Computed values

Calculations on WSrBa2O6 (space group Fm-3m, No. 225) with DFT-r2SCAN yield a V_zz(Ba) of 0.00 ×10²¹ V/m², a V_zz(Sr) of 0.00 ×10²¹ V/m², a V_zz(W) of 0.00 ×10²¹ V/m², a V_zz(O) of -1.11 ×10²¹ V/m², an electric field gradient asymmetry η at the oxygen nucleus of 0.00 and a magnitude of C_Q(O) of 0.685 MHz.
Calculations on PaLaS3 (space group Pnma, No. 62) with DFT-r2SCAN yield a ρλ product along the least favorable axis of 926 ×10⁻¹⁶ Ω m².
Calculations on In4Zn4La3 (space group Immm, No. 71) with DFT-r2SCAN yield a N(E_F) of 0.48 per eV per atom.
Calculations on TiZr2Pb3O9 (space group P3m1, No. 156) with DFT-r2SCAN yield a 3d orbital population per Ti atom (occupied states) of 1.9, a titanium 3d band centre (filled states only, valence band top at zero) of -3.16 eV, a 2p orbital population per O atom (occupied states) of 4.9 and an oxygen 2p band centre (filled states only, valence band top at zero) of -2.24 eV.
With DFT-r2SCAN, we obtain for Gd-155 Moessbauer spectrometry of InIrGd4 (space group F-43m, No. 216) a mean isomer shift δ with respect to a source in SmPd3 of 0.14 mm/s.
Calculations on CoSb2S2O4F12 (space group P-1, No. 2) with DFT-HSE06 yield a magnitude of the largest Co magnetic moment within atomic spheres of 2.66 μB.
Calculations on BiAu2Ca8 (space group C2/m, No. 12) with DFT-r2SCAN yield an E_f of -0.53 eV/atom.
With r2SCAN shifted to the HSE06 gap, we obtain for ZrPbAg2F8 (space group Pmmm, No. 47) a n (E ∥ a, λ = 589 nm) of 1.70, a refractive index n_b at 589 nm of 1.72 and a n_c(589 nm) of 1.71.
Calculations on Co2MgCaF8 (space group Cmmm, No. 65) with r2SCAN+U yield an elastic shear modulus of 32.5 GPa, a Young's modulus of 87.8 GPa, a Poisson's ratio of 0.35, a mass density of 3.72 g/cm3, a hydrostatic bulk modulus of 97.9 GPa and an elastic anisotropy index Aᵁ of 4.5.
Calculations on Ga2Zn4Ca3 (space group C2/m, No. 12) with DFT-r2SCAN yield a N(E_F) of 0.44 per eV per atom.
With DFT-r2SCAN, we obtain for AlZnMgSc (space group Pmmm, No. 47) a ρλ product along the least favorable axis of 20.5 ×10⁻¹⁶ Ω m².
Calculations on AuNi2CoN (space group P4/mmm, No. 123) with DFT-r2SCAN yield an ε_1 at 633 nm of 1.7 and an optical dielectric constant (imaginary part, 633 nm) of 17.
With r2SCAN+rVV10, we obtain for AuPd3Te6 (space group R3, No. 146) a volume of 25.3 Å3/atom.
Calculations on Zn3Cu8 (space group C2/m, No. 12) with DFT-r2SCAN yield an E_f of -0.07 eV/atom.
Calculations on SnSe2 (space group Fd-3m) with r2SCAN+rVV10 yield a 5s orbital population per Sn atom (occupied states) of 1.3, a tin 5s band centre (filled states only, valence band top at zero) of -7.42 eV, a 5p orbital population per Sn atom (occupied states) of 2.1, a 4p orbital population per Se atom (occupied states) of 4.4 and a selenium 4p band centre (filled states only, valence band top at zero) of -1.97 eV.
Calculations on AlAgGeTe4 (space group I-4, No. 82) with r2SCAN+rVV10 yield an average QTAIM charge of Ag of 0.12 e, an average QTAIM charge of Al of 1.95 e, an average QTAIM charge of Ge of 0.43 e and an average QTAIM charge of Te of -0.63 e.